DFT results

## O-deficient, Nd-doped monoclinic HfO2 (P21/c), 6.25% of cation sites holding Nd and 1.56% of O sites empty for charge neutrality, fully relaxed, single Hf30Nd2O63 SQS
HSE results
remark: not checked against measurements
shortest edge of the pseudocubic cell: 5.153 Å
middle edge of the pseudocubic cell: 5.210 Å
longest edge of the pseudocubic cell: 5.323 Å

## O-deficient, Sc-doped monoclinic ZrO2 (P21/c), 6.25% of cation sites holding Sc and 1.56% of O sites empty for charge neutrality, in-plane lattice fixed to the polar phase's (111) plane at -1% biaxial strain, most stable orientation of this phase, one Zr30Sc2O63 special quasirandom structure
r²SCAN results
remark: not checked against measurements; the monoclinic phase is strongly distorted
shortest edge of the pseudocubic cell: 5.090 Å
middle edge of the pseudocubic cell: 5.192 Å
longest edge of the pseudocubic cell: 5.393 Å

## non-polar orthorhombic (Pbcn) ZrO2 with In on 12.5% of the cation sites and Ta on 12.5% of the cation sites, stress-free, one quasi-random Zr24In4Ta4O64 cell
r²SCAN results
remark: not checked against measurements
shortest edge of the pseudocubic cell: 4.951 Å
middle edge of the pseudocubic cell: 5.228 Å
longest edge of the pseudocubic cell: 5.739 Å

## monoclinic (P21/c) Hf0.5Zr0.5O2 with Be on 6.25% of the cation sites and compensating vacancies on 3.12% of the O sites, stress-free, one quasi-random Hf15Zr15Be2O62 cell
r²SCAN+rVV10 results
remark: not checked against measurements
shortest edge of the pseudocubic cell: 5.130 Å
middle edge of the pseudocubic cell: 5.159 Å
longest edge of the pseudocubic cell: 5.312 Å

## Ge-substituted HfO2 (monoclinic, P21/c) with a Ge cation fraction of 25%, fully relaxed, single Hf24Ge8O64 SQS
r²SCAN results
remark: not checked against measurements; the monoclinic phase is strongly distorted
shortest edge of the pseudocubic cell: 4.986 Å
middle edge of the pseudocubic cell: 5.024 Å
longest edge of the pseudocubic cell: 5.364 Å

## antipolar orthorhombic (Pbca) ZrO2 with Y on 12.5% of the cation sites and compensating vacancies on 3.12% of the O sites, with the dopants filling adjacent cation planes in turn, normal to the polar phase's b axis, Zr28Y4O62 periodic cell, no epitaxial constraint, relaxed lattice
r²SCAN+rVV10 results
shortest edge of the pseudocubic cell: 5.089 Å
middle edge of the pseudocubic cell: 5.130 Å
longest edge of the pseudocubic cell: 5.254 Å

## antipolar orthorhombic (Pbca) ZrO2 with Si on 6.25% of the cation sites, clamped to the polar phase's (001) plane at -2% biaxial strain, in its own lowest orientation, one quasi-random Zr30Si2O64 cell
r²SCAN results
remark: not checked against measurements
shortest edge of the pseudocubic cell: 4.958 Å
middle edge of the pseudocubic cell: 5.124 Å
longest edge of the pseudocubic cell: 5.222 Å

## P21/c Hf0.5Zr0.5O2, in-plane lattice fixed to the polar phase's (101) plane at -2% biaxial strain, most stable orientation of this phase, one Hf16Zr16O64 special quasirandom structure
GGA-PBEsol results
remark: not checked against measurements; the monoclinic phase is strongly distorted
shortest edge of the pseudocubic cell: 4.934 Å
middle edge of the pseudocubic cell: 5.191 Å
longest edge of the pseudocubic cell: 5.471 Å

## m-phase ZrO2 (P21/c), Y dopant at 6.25% of cation sites, O vacancies at 1.56% (charge-compensating) and 3.12% (uncompensated) of O sites, fully relaxed, single Zr30Y2O61 SQS
r²SCAN+rVV10 results
remark: not checked against measurements
shortest edge of the pseudocubic cell: 5.165 Å
middle edge of the pseudocubic cell: 5.224 Å
longest edge of the pseudocubic cell: 5.310 Å

## titanium-doped tetragonal-phase Hf0.5Zr0.5O2 (P42/nmc), doping level 9.38% of cation sites, fully relaxed, single Zr15Hf14Ti3O64 SQS
GGA-PBEsol results
remark: not checked against measurements
shortest edge of the pseudocubic cell: 5.039 Å
middle edge of the pseudocubic cell: 5.072 Å
longest edge of the pseudocubic cell: 5.206 Å

## tetragonal (P42/nmc) HfO2 with Al on 6.25% of the cation sites and compensating vacancies on 1.56% of the O sites, clamped to the polar phase's (111) plane at 0% biaxial strain, in its own lowest orientation, one quasi-random Hf30Al2O63 cell
r²SCAN+rVV10 results
remark: not checked against measurements; the tetragonal cell is distorted, and is tetragonal only on average
shortest edge of the pseudocubic cell: 5.044 Å
middle edge of the pseudocubic cell: 5.050 Å
longest edge of the pseudocubic cell: 5.195 Å

## tetragonal (P42/nmc) Hf0.5Zr0.5O2 with uncompensated vacancies on 4.69% of the O sites, stress-free, one quasi-random Hf16Zr16O61 cell
GGA-PBEsol results
remark: not checked against measurements
shortest edge of the pseudocubic cell: 5.048 Å
middle edge of the pseudocubic cell: 5.049 Å
longest edge of the pseudocubic cell: 5.155 Å

## La/Al co-doped Hf0.5Zr0.5O2 (6.25/6.25 cat.%, antipolar o-phase, Pbca) with 3.12% of its O sites vacant for charge balance, fully relaxed, single Hf14Zr14La2Al2O62 SQS
r²SCAN+rVV10 results
remark: not checked against measurements
shortest edge of the pseudocubic cell: 5.050 Å
middle edge of the pseudocubic cell: 5.111 Å
longest edge of the pseudocubic cell: 5.198 Å

## P42/nmc-phase HfO2 with 6.25% Sn cation substitution and uncompensated vacancies on 1.56% of the O sites, fully relaxed, single Hf30Sn2O63 SQS
LDA results
remark: not checked against measurements; the tetragonal cell is distorted, and is tetragonal only on average
shortest edge of the pseudocubic cell: 5.019 Å
middle edge of the pseudocubic cell: 5.025 Å
longest edge of the pseudocubic cell: 5.120 Å

## antipolar orthorhombic (Pbca) HfO2 where Si occupies 6.25% of the cation sites and uncompensated vacancies occupy 1.56% of the O sites, fully relaxed, single Hf30Si2O63 SQS
LDA results
remark: not checked against measurements
shortest edge of the pseudocubic cell: 4.940 Å
middle edge of the pseudocubic cell: 4.996 Å
longest edge of the pseudocubic cell: 5.154 Å

## antipolar Pbca-ZrO2 with 6.25% of the host cations replaced by gadolinium and 6.25% by niobium, fully relaxed, single Zr28Gd2Nb2O64 SQS
r²SCAN results
remark: not checked against measurements
shortest edge of the pseudocubic cell: 5.060 Å
middle edge of the pseudocubic cell: 5.112 Å
longest edge of the pseudocubic cell: 5.277 Å

## tetragonal (P42/nmc) ZrO2 with La on 12.5% of the cation sites and compensating vacancies on 3.12% of the O sites, clamped to the polar phase's (001) plane at 0% biaxial strain, in its own lowest orientation, one quasi-random Zr28La4O62 cell
LDA results
remark: not checked against measurements; the tetragonal cell is distorted, and is tetragonal only on average
shortest edge of the pseudocubic cell: 5.089 Å
middle edge of the pseudocubic cell: 5.094 Å
longest edge of the pseudocubic cell: 5.204 Å

## antipolar orthorhombic (Pbca) ZrO2 with Y on 6.25% of the cation sites, Si on 3.12% of the cation sites and compensating vacancies on 1.56% of the O sites, stress-free, one quasi-random Zr29Y2SiO63 cell
LDA results
remark: not checked against measurements
shortest edge of the pseudocubic cell: 5.002 Å
middle edge of the pseudocubic cell: 5.045 Å
longest edge of the pseudocubic cell: 5.201 Å

## P42/nmc tetragonal ZrO2, Ba on 6.25% of cation sites, compensating O vacancies on 3.12% of O sites, in-plane lattice fixed to the polar phase's (111) plane at 0% biaxial strain, most stable orientation of this phase, one Zr30Ba2O62 special quasirandom structure
r²SCAN+rVV10 results
remark: not checked against measurements; the tetragonal cell is distorted, and is tetragonal only on average
shortest edge of the pseudocubic cell: 5.122 Å
middle edge of the pseudocubic cell: 5.149 Å
longest edge of the pseudocubic cell: 5.200 Å

## tetragonal Hf0.5Zr0.5O2 in P42/nmc with Gd at 12.5% and Ce at 6.25% of the cation sites and O vacancies at 3.12% of the O sites for charge neutrality, fully relaxed, single Hf13Zr13Gd4Ce2O62 SQS
LDA results
remark: not checked against measurements; the tetragonal cell is distorted, and is tetragonal only on average; nearer to cubic than to tetragonal
shortest edge of the pseudocubic cell: 5.093 Å
middle edge of the pseudocubic cell: 5.103 Å
longest edge of the pseudocubic cell: 5.109 Å

## Ce-doped antipolar orthorhombic Pbca HfO2 with 6.25% of the cation sites occupied by Ce, in-plane lattice fixed to the polar phase's (111) plane at +2% biaxial strain, most stable orientation of this phase, one Hf30Ce2O64 special quasirandom structure
r²SCAN+rVV10 results
remark: not checked against measurements
shortest edge of the pseudocubic cell: 5.078 Å
middle edge of the pseudocubic cell: 5.110 Å
longest edge of the pseudocubic cell: 5.281 Å

## silicon-doped tetragonal-phase Hf0.5Zr0.5O2 (P42/nmc), doping level 6.25% of cation sites, in-plane lattice fixed to the polar phase's (001) plane at +2% biaxial strain, most stable orientation of this phase, one Hf15Zr15Si2O64 special quasirandom structure
r²SCAN results
remark: not checked against measurements; the tetragonal cell is distorted, and is tetragonal only on average
shortest edge of the pseudocubic cell: 5.024 Å
middle edge of the pseudocubic cell: 5.135 Å
longest edge of the pseudocubic cell: 5.426 Å

## O-deficient, Ca-doped monoclinic Hf0.5Zr0.5O2 (P21/c), 3.12% of cation sites holding Ca and 1.56% of O sites empty for charge neutrality, in-plane lattice fixed to the polar phase's (001) plane at +3% biaxial strain, most stable orientation of this phase, one Zr16Hf15CaO63 special quasirandom structure
LDA results
remark: not checked against measurements
shortest edge of the pseudocubic cell: 5.061 Å
middle edge of the pseudocubic cell: 5.151 Å
longest edge of the pseudocubic cell: 5.355 Å

## antipolar orthorhombic (Pbca) HfO2 where W fills 6.25% and charge-compensating vacancies fill 3.12% of the cation sites, fully relaxed, single Hf29W2O64 SQS
GGA-PBEsol results
remark: not checked against measurements
shortest edge of the pseudocubic cell: 4.975 Å
middle edge of the pseudocubic cell: 5.038 Å
longest edge of the pseudocubic cell: 5.206 Å